G₀W₀@r2SCAN, before the exciton predicts that Zn8B12O25 [#215] has a calculated G0W0 band gap without excitonic effects of 6.05 eV.

G₀W₀@r2SCAN, before the exciton gives CsDySeS [#186] (remark: 4f levels left out) a calculated G0W0 band gap without excitonic effects of 3.52 eV.

G₀W₀@r2SCAN, before the exciton gives the barium indium iodide BaInI3 [#62] a calculated G0W0 band gap without excitonic effects of 4.67 eV.

G₀W₀@r2SCAN, before the exciton predicts that perovskite YScO3 has a calculated G0W0 band gap without excitonic effects of 7.12 eV.